Calculated properties

Compound	Space group	Case	Method	Calculated min. direct gap [eV]
Ge(110)	-	slab thickness 4.0 Å, H-passivated	DFT (PBE)	2.116
trigonal Al₃Sb₂As	P3m1	-	HSE06@PBE	0.941